Benchmark for K2Pd(OH)6 (R-3)

Density. Calculations give 3.2 g/cm³ with DFT-r2SCAN and 3.28 g/cm³ with r2SCAN+rVV10. Measurements give 3.18 g/cm³ (X-ray density, X-ray diffraction).